First-principles data

When the Ag-Cu compound Ag7Cu2 (C2/m) is calculated with r2SCAN+D3(BJ)-ATM, the density of states within about 0.4 eV of the Fermi energy is 0.270 states/eV per atom.